First-principles data

oxygen vacancy with incorporated sulfur near the interface of amorphous SiO₂ on amorphous InGaZnO₄, model 2, 6.6 Å into the amorphous InGaZnO4 from interface 1
functional: TASK
remark: one site in one model; one charge is only metastable; the glass itself may hold the carrier; the same calculation in HSE06 missed its lab check
(+1/0) charge transition level above the VBM of amorphous InGaZnO₄: -0.27 eV

oxygen interstitial close to the amorphous Al₂O₃/amorphous InGaZnO₄ interface, 0.8 Å into the amorphous InGaZnO4 from interface 1, bonded to 1 O at charge +2, bonded to 1 Al + 1 Ga + 1 Zn at charge -2
functional: HISS
remark: one site in one model; a metastable level in HSE06; the glass itself may hold the carrier; includes a wider rearrangement of the stack; the defect moves or rebonds away from this site; not converged with the cell's size; the same calculation in HSE06 missed its lab check
(0/-1) charge transition level above the VBM of amorphous InGaZnO₄: 2.70 eV
(-1/-2) charge transition level above the VBM of amorphous InGaZnO₄: 0.99 eV